r2SCAN gives a neutral vacant iron site in Fe3Sr4LiO12 (Im-3m, cubic) (40-atom simulation cell) a density of states within about 0.4 eV of the Fermi level of 0.403 states/eV per atom, a spin polarisation near the Fermi level of -39.12 %, a net spin moment of the cell of 17.87 μB and a largest spin moment on one atom of 2.623 μB.
HSE06 predicts that Zn2Cd3S5 (C2, monoclinic) has a theoretical smallest direct gap of 2.453 eV.
SCAN+rVV10 gives a sheet of HgPtCl6 (C2/m) (2 layers) an electron affinity of 5.4 eV.
HSE06 predicts that the (100) surface of Mg3WRh4 (I4/mmm) (8.7 Å film) has a theoretical band gap of 0.0 eV.